the tetragonal CsRb$_{4}$Ca$_{2}$As$_{3}$ (100) surface in I4/mmm (film thickness 10.9 Å) was studied in r²SCAN, where its surface energy per unit area equals 0.31 J/m2.
Within PBE+D3(BJ), the marcasite-type CuSe$_{2}$ (110) surface (film thickness 7.9 Å) is found to have a DOS near E$_{F}$ (about ±0.2 eV) of 0.491 states/eV per atom.
Within GGA-PBE, monoclinic Pb$_{6}$SSe$_{5}$ in C2/m is found to have a lattice constant a of 7.574 Å, a b-axis lattice constant of 13.12 Å, a unit-cell edge length c of 7.575 Å, a density ρ of 7.817 g cm⁻³, an average nearest-neighbor distance of 3.059 Å and an interaxial angle β in the conventional cell of 109.5 degrees.
A neutral nickel vacancy in tetragonal Be$_{3}$Ni in I4/mmm (supercell of 36 atoms, under beryllium-rich conditions) was studied in r²SCAN (remark: doubtful: it includes the strain energy of another functional's geometry), where its energy of formation equals 1.44 eV.
Within LDA, O substituting for N in willemite-II Si3N4 in I-43d (12.5% O) is found to have a calculated largest E$_{g}$ near the Fermi energy of 3.144 eV and a calculated gap between the highest occupied and lowest unoccupied levels of 0.000 eV. When undoped Si3N4 (amorphous) is measured, the band gap is 5.0 eV (approximate value).
Within LDA, the rock-salt MgSe (110) surface (film thickness 9.7 Å) (remark: doubtful: it includes the strain energy of another functional's geometry) is found to have a surface energy per unit area of 0.92 J/m2.
Within GGA-PBEsol, a (11$\bar{2}$0)-oriented slab of NbSiC$_{2}$ (thickness of about 8 Å, with substitution of the outermost Nb by Ta) is found to have a work function Φ of 4.18 eV.
Within GGA-PBEsol, the (110) surface of Ba2YTaO6 in Fm-3m (11.9 Å film) is found to have an ionization potential (IP) of 5.27 eV.